First-principles data

With r²SCAN, we obtain for a neutral silver vacancy in orthorhombic Ag1 P1 Se1 [Pnma] a M$_{tot}$(with vacancy) − M$_{tot}$(pristine) of 0.00 Bohr magnetons. Calculations on tetragonal Al2 Cr2 Mn1 Mo1 [P4mm] with r²SCAN yield an enthalpy of formation of -0.1 eV per atom. Calculations on the (115) face of orthorhombic B10 Rh14 Sr5 [Fmmm] with the study of adsorption in HSE06 (starting from r2SCAN's structures) yield an adsorption energy E$_{ads}$ of CO calculated with the HSE06 hybrid functional of -2.134 eV. With r²SCAN, we obtain for tetragonal Ba1 Te3 [P-42$_{1}$m] a r2SCAN high-frequency relative permittivity of 10.49. With r2SCAN+rVV10, we obtain for HgCd4Te5 [R3m] a lowest optical phonon frequency ω$_{opt}$(Γ) of 17 cm^-1 and a highest Γ-point phonon frequency including LO–TO splitting of 164 cm^-1. With GGA-PBEsol, we obtain for Ti2GeSi3 [C2221] an incompressibility of 146 GPa. With r²SCAN, we obtain for a neutral iron vacancy in orthorhombic Fe5 Ga1 Pt6 [Immm] a M$_{tot}$(with vacancy) − M$_{tot}$(pristine) of -3.24 Bohr magnetons. With HSE06, we obtain for tetragonal Ba1 P1 Rb1 [P4/nmm] a calculated smallest direct gap of 1.37 eV, a crystal density of 3.35 g/cc and an energy relative to competing phases of 57 meV per atom. Calculations on the (01-11) face of trigonal Hf2 N2 S1 [P-3m1] with r²SCAN yield a specific surface energy of 1.1 J/m². With HSE06, we obtain for rhombohedral Ag4 Br5 Cu1 [R3m] a calculated smallest direct gap of 1.96 eV and a calculated energy gap including spin-orbit interaction of 1.91 eV. With GGA-PBEsol, we obtain for the (112) face of tetragonal Ge1 Si2 V5 [I4/mcm] a work function Φ of 4.0 eV. With HSE06, we obtain for tetragonal As1 In1 S4 [I-4] a calculated smallest direct gap of 3.37 eV and a calculated energy gap including spin-orbit interaction of 3.04 eV. With r2SCAN+rVV10, we obtain for monoclinic As1 Se4 Te1 [C2/m] an average volume per atom of 25 Å³ per atom. With r²SCAN, we obtain for the (001) surface of Fe3GaAl2 [Pmmm] a specific surface energy of 2.1 J/m². Calculations on cubic Bi1 Ir1 S1 [P2$_{1}$3] with HSE06 yield a calculated E$_{gap}$ of 1.4 eV. With r²SCAN, we obtain for the (20-21) face of hcp Tm [P6$_{3}$/mmc] a specific surface energy of 1.1 J/m². With r2SCAN+rVV10, we obtain for monoclinic Ca1 Cl6 Ge2 [P2$_{1}$/c] an average volume per atom of 27 Å³ per atom. With r²SCAN, we obtain for orthorhombic Ge3 Na1 P3 [Pmc2$_{1}$] a G of 20 GPa and a modulus of elasticity in tension of 50 GPa. With r²SCAN, we obtain for monoclinic Pb1 Rh1 Sr1 [C2/m] an incompressibility of 46 GPa. Calculations on hexagonal Pr$_{2}$O$_{3}$ with r²SCAN yield an incompressibility of 130 GPa. With r²SCAN, we obtain for rhombohedral O1 Sc2 Zn1 [R-3m] a G of 69 GPa and a modulus of elasticity in tension of 172 GPa. With r2SCAN+rVV10, we obtain for a neutral germanium vacancy in rhombohedral ordered GeTe$_{0.75}$Se$_{0.25}$ [R3m] a M$_{tot}$(with vacancy) − M$_{tot}$(pristine) of 0.00 Bohr magnetons. Calculations on the (01-18) surface of Mg3Pd4Sb [R-3m] with r2SCAN+rVV10 yield a work function Φ of 4.3 eV. With r²SCAN, we obtain for the (150) face of orthorhombic Au4 Ge2 La1 [Cmmm] a work function Φ of 4.3 eV. With r²SCAN, we obtain for the (100) face of tetragonal Ge1 S3 Y4 [I4/mmm] (remark: on (100), N next to Y, H to Ge and Y) a r²SCAN barrier height ΔE‡ for dissociating adsorbed NH$_{3}$ of 1.11 eV, a NH$_{3}$ dissociation barrier starting from the gas-phase molecule at the r2SCAN level of 0.21 eV, an E$_{FS}$(NH$_{3}$ dissociation, adjacent fragments, r²SCAN) of -0.27 eV and a r²SCAN transition state energy for dissociative chemisorption of NH$_{3}$ of 0.207 eV. Calculations on the (100) face of orthorhombic As1 O1 V3 [Cmcm] with r²SCAN yield a specific surface energy of 1.2 J/m². With r2SCAN+U, we obtain for monoclinic B1 Mn2 O4 [P2$_{1}$/c] an incompressibility of 139 GPa. Calculations on Sr15AgCu8O24 [C2] with r2SCAN+U yield an incompressibility of 105 GPa. With r²SCAN, we obtain for the (10-11) face of trigonal La8 O48 P1 Sb7 Ti8 [P312] a specific surface energy of 0.9 J/m². Calculations on carlfriesite (CaTe$_{3}$O$_{8}$) with DD-r2SCANH with spin-orbit coupling yield an excess of the smallest direct bandgap over the fundamental bandgap at the DD-r2SCANH level of 0.07 eV. With r²SCAN, we obtain for a neutral selenium vacancy in tetragonal Ag1 K3 Se8 Sn3 [P4/nbm] (Se-rich conditions) a formation energy of 1.0 eV. With r2SCAN+rVV10, we obtain for monoclinic Cr1 F48 Ge3 S8 [C2/m] a calculated E$_{gap}$ of 1.0 eV.